transition-state theory on optB88-vdW//r2SCAN+rVV10 run on bare a-HfO2, bis(ethylcyclopentadienyl)ruthenium adsorbed on a full inhibitor layer of aniline (bound by aniline → C6H6N* + H*; 1.7 per nm²), 1.19 nm² supercell, gas pressure 10 Pa (remark: not checked against measurements; crowded by its periodic images; one patch of a glass that a learned potential made; with estimated vibrations) finished: common logarithm of the fraction of sites occupied by the intact molecule at equilibrium at 250 °C, disregarding reactions = -3.6